Calculated properties

[CCSD(T)//ωB97X-D3(BJ)] the gas-phase protolysis NbF3I2 + HI → NbF2I3 + HF (remark: the same calculation in ωB97M-V missed its lab check on transition metals' reaction enthalpies): reaction enthalpy at 298 K = 16.0 kJ/mol
[HSE06 on r2SCAN geometries] amorphous In-Ga-Zn oxide (In:Ga:Zn = 1:1:4), Zn atom (bonded to 4 O at 1.95 to 2.05 Å) (the highest in coupling of 3 such), defect-free, quenched sample 5 (remark: such values missed their lab check; a learned potential made the glass): quadrupole coupling C_Q of ⁶⁷Zn = 18.3 MHz
[r²SCAN] diamond cubic Si (Fd-3m), Zn on Si's site next to interstitial O, net spin 1 μB at charge -1 and 0 μB at charge -2 (remark: the pair isn't bound at some charges; such values missed their lab check): relaxation energy (charge -1, from the geometry of charge -2) = 0.27 eV, relaxation energy (charge -2, from the geometry of charge -1) = 0.25 eV
[r2SCAN+rVV10] Ru(0001) covered by a quarter monolayer of hcp-hollow O in a (2×2) structure, band of the symmetric C-H stretch of CH2 bonded to C and Zn (mixed with the C-H stretch of CH3 bonded to C; one mode per cell) at the reacting site after the step ZnEt2 → ZnEt* + Et*, cell area 1.0 nm² (remark: the product may have lower forms): mean length of the stretching bonds = 1.095 Å, Cartesian force constant between the bond's two atoms (along the bond) = 29.5 eV/Å²
[a mean-field microkinetic model on optB88-vdW//rev-vdW-DF2 (worse than guessing on published processes)] thermal ALD of HfSi on Si-terminated HfSi(210) (axes b < c < a) from HfCl4, then SiHCl3, then H2, doses: 10 Pa for 2 s then 100 Pa for 10 s then 100 Pa for 10 s, with 5 s purges (remark: this model missed its lab check; some by-products' volatility is assumed; no growth of HfSi, with solid HfCl3 favoured; that may be false, as this functional puts deposition too far uphill): net Hf growth per cycle (100 °C) = 0.00 atoms/nm², net Si growth per cycle (100 °C) = 0.00 atoms/nm², net Hf growth per cycle (200 °C) = 0.00 atoms/nm², net Si growth per cycle (200 °C) = 0.00 atoms/nm²
[B3LYP-D4/C-PCM with no outer waters] aqueous [Y(C5H7O2)(OH)(H2O)5]⁺, square antiprismatic, singlet, ligand bound by 2 carbonyl O; ligand, in any protonation state: acetylacetonate: highest harmonic wavenumber = 3839 cm-1
[r²SCAN] MgAl2O4 (magnesium aluminium oxide) (Fd-3m), (111)-oriented surface, spinel structure, 18.7 Å slab, relaxed in the 1×1 cell, a corrugated cut whose sides interlock by 0.65 Å, with Mg outermost on one side and O on the other, on the side cut with Mg outermost, for the Al atom 2.17 Å below the outermost atom (remark: may depend on the slab's thickness): outward displacement from the bulk site = -0.17 Å, lateral displacement from the bulk site = 0.23 Å, Bader charge = 2.48 e, shortest Al-O distance = 1.813 Å, atomic magnetic moment = 0.00 μB
[HSE06] baddeleyite (zirconium(IV) oxide), C on the O site complexed with Si on the Zr site (CO–SiZr), charge +1, spin 1/2, on the O site with 4 Zr at a mean 2.21 Å, about C1 symmetry, nucleus: O with 1 C at 1.43 Å and 3 Zr at 2.14 to 2.41 Å, 1.43 Å from the atom with the most spin (remark: this charge is never the stable one): isotropic ¹⁷O hyperfine coupling a = -14.1 MHz, axial ¹⁷O hyperfine coupling b (A∥ = a + 2b) = -19.7 MHz, quadrupole coupling eQVzz/h of ¹⁷O = -7.14 MHz, field-gradient asymmetry η = 0.36, net spin on the atom (in its Voronoi cell) = 0.111 electrons, net s spin on the atom (in its PAW sphere) = 0.002 electrons
[ωB97M-V/C-PCM//B3LYP-D4] Si–N bond-breaking reaction between OH⁻ and a cluster mimicking silicon nitride (SiF3-NHSiH3) under aqueous conditions, associative alternative to the lowest reaction path identified, at 1 M etchant with 6 more explicit waters (remark: this method missed its lab check; ωB97M-V's Si-N barriers are far below those from measured etch rates): Gibbs energy barrier at 25 °C (largest rise from the reactants or any minimum reached first) = 61.8 kJ/mol
[HSE06] monoclinic (P21/c) ZrO2 with Y on 6.25% of the cation sites and Cl on 3.12% of the anion sites, stress-free, one quasi-random Zr30Y2O62Cl2 cell: mean static permittivity (at fixed strain) = 19.9, lowest principal static permittivity (at fixed strain) = 17.0, middle principal static permittivity (at fixed strain) = 20.8, highest principal static permittivity (at fixed strain) = 21.8
[RPBE//rev-vdW-DF2] Cu(dmap)2* → Cu(CH3N(CH3)CH2C(CH3)O)(dmap)* + H* on the Al-terminated θ-CuAl2(001) slab precovered with 5.5 adsorbed C2H5 per nm², 1.83 nm² cell, dmap: 1-dimethylamino-2-propoxide (remark: the surface itself rearranges; the layer rearranges into a higher form than its reference, and a lower one may exist; the clean surface was searched harder than the layer): energy of the transition state less that on the clean surface, both relative to the gas = 6.54 eV
[optB88-vdW on rev-vdW-DF2 geometries] (110) face of bare tantalum, ordered monolayer of the carboxylic acid C7H5F9O2 (R-COOH → RCOO* + ½ H2, R = 1H,1H,2H,2H-perfluorohexyl), 1-molecule cell, 3.26 molecules/nm² (remark: not checked against measurements; a carboxylate has bent over, and binds through its carbon too): reaction energy per molecule (from the uncoated surface and the gas, negative if favourable) = -4.39 eV